Calculated properties

beta-Si3N4, iron substituting for silicon, charge +1, spin 5/2, about Cs symmetry, nucleus: Si with 4 N at 1.72 to 1.76 Å, 3.17 Å from the atom with the most spin by r2SCAN on HSE06 geometries (remark: a state with opposed spins is lower; not HSE06's ground state; the isotropic part lacks core polarization) => ²⁹Si isotropic hyperfine coupling constant 4.24 MHz, ²⁹Si anisotropic hyperfine parameter b (with A∥ = a + 2b) -0.38 MHz
c-Si, scandium at a substitutional site, charge 0, spin 1/2, about Cs symmetry, nucleus: Si with 3 Si at 2.32 Å and 1 Sc at 2.67 Å, with the most spin by r2SCAN on HSE06 geometries (remark: sensitive to the k-mesh; rough, as it's sensitive to the k-mesh; the isotropic part lacks core polarization) => ²⁹Si isotropic hyperfine coupling constant -87.1 MHz, ²⁹Si anisotropic hyperfine parameter b (with A∥ = a + 2b) -42.8 MHz